formula	symmetry	system	theory	remark	mean density of states in a window of roughly ±0.2 eV centred on EF [states/eV per atom]	spin polarization near the Fermi level [%]	largest local spin magnetic moment μ_spin [μB]
Fe₂Ir (001)	Cmcm	film thickness 6.0 Å	PBEsol	not the ground state; doubtful	1.267	-10.40	2.597